First-principles data

* barium aluminum germanide (Ba₁₀Al₃Ge₇) in P6₃/mcm, (101̄1) facet, outermost layer Ba, subsurface AlGe and Ba: r2SCAN outward displacement of the outermost Ba atoms relative to the slab centre -0.22 Å